Within r²SCAN+rVV10, Ac4BiSb3O4 in Pmm2 is found to have a ρ of 8.12 g/cm3, an energy relative to the most stable decomposition products of 28 meV per atom, an E_coh per atom of 5.58 eV per atom and a density of states at the Fermi energy of 0.17 per eV per atom.